First-principles data

crystal	space group	system	functional	remark	result
cubic zinc telluride (ZnTe)	F4̄3m, #216	migration of the Na interstitial, zinc-blende, singly positive	hybrid DFT (HSE06)	-	three-dimensional migration energy 0.90 eV
GeO2	P42/mnm	Sn migration by the interstitial mechanism, rutile, charge +2	DFT (r2SCAN)	r2SCAN's barrier changed by -0.31 eV from the smaller supercell to the larger, so it may not be converged in the cell's size; In r2SCAN, at the highest saddle, a mostly filled level lies 0.25 eV above the host's conduction edge, so with that method's gap the defect may not hold this charge there	migration energy for two-dimensional diffusion in the (0 0 1) plane 3.03 eV; upper bound on the 3D migration barrier 3.14 eV
WSe2	-	Cu migration by the interstitial mechanism, bulk 2H, charge +1	DFT (r2SCAN)	this method missed its lab check	barrier height for (0 0 1) in-plane migration 0.52 eV
silicon carbide (SiC)	-	As–vacancy pair moving on the Si sublattice, 4H, doubly negative, unpaired electrons: 1	hybrid DFT (HSE06)	this method missed its lab check	barrier height for (0 0 1) in-plane migration 3.01 eV
Cu2O	Pn-3m	Br migration by the interstitial mechanism, cuprite, charge -1	DFT (r2SCAN)	The lowest form's or the saddle's largest moves, in the smaller cell and then in HSE06, add up to over 0.8 Å, so HSE06's value is less sure	three-dimensional migration energy 0.38 eV
MgO	Fm-3m	N migration by the interstitial mechanism, rock-salt, charge +1, unpaired electrons: 2	DFT (r2SCAN)	-	three-dimensional migration energy 2.39 eV
GaN	P63mc	Sn migration by the vacancy mechanism, wurtzite, on Ga's site, paired with a vacancy of Ga, charge -2	DFT (r2SCAN)	-	migration energy for two-dimensional diffusion in the (0 0 1) plane 2.38 eV; energy of the highest-lying transition state in which the impurity atom moves 1.31 eV; upper bound on the 3D migration barrier 2.44 eV
tetragonal zirconium silicate (ZrSiO₄)	I4₁/amd, #141	C–vacancy pair moving on the O sublattice, zircon-type, net charge 0	DFT (r2SCAN)	In r2SCAN a form with the empty site further from the guest, or the host further rearranged, lies up to 0.8 eV below the lowest compact form	migration barrier Em in the [1 0 0] direction 1.89 eV; upper bound on the 3D migration barrier 2.21 eV
Y2O3	-	O migration by the vacancy mechanism, bixbyite, charge +2	hybrid DFT (HSE06)	not checked against measurements	migration energy for a next-nearest-neighbour jump of 2.93 Å 1.12 eV
SnO2	-	Cl migration by the interstitial mechanism, rutile, charge -1	hybrid DFT (HSE06)	this method missed its lab check	activation energy for migration along [0 0 1] 0.16 eV
trigonal lanthanum oxide (La₂O₃)	P3̄m1, #164	Ti–vacancy pair moving on the La sublattice, hexagonal, doubly negative	DFT (r2SCAN)	-	migration energy for two-dimensional diffusion in the (0 0 1) plane 2.04 eV; upper bound on the 3D migration barrier 3.07 eV
C	Fd-3m	As migration by the interstitial mechanism, diamond-cubic, charge +1, unpaired electrons: 2	DFT (r2SCAN)	If the spin changes on the way, to 0 unpaired electrons, the barrier in r2SCAN could be as low as 7.98 eV; If the spin changes on the way, to 0 unpaired electrons, the barrier in HSE06 could be as low as 7.86 eV	three-dimensional migration energy 8.35 eV
indium phosphide (InP)	-	migration of the Ti interstitial, zinc-blende, doubly positive, unpaired electrons: 2	DFT (r2SCAN)	-	three-dimensional diffusion barrier 1.15 eV
alumina (Al₂O₃)	-	In–vacancy pair moving on the Al sublattice, corundum, triply negative	hybrid DFT (HSE06)	this method missed its lab check	three-dimensional diffusion barrier 2.57 eV
cubic titanium carbide (TiC)	Fm3̄m, #225	migration of the H interstitial, rock-salt	DFT (r2SCAN)	-	three-dimensional migration energy 0.58 eV
Si3N4	-	O migration by the interstitial mechanism, β-phase, charge 0	RPA+ on r²SCAN's orbitals	this method missed its lab check	activation energy for migration along [0 0 1] 1.22 eV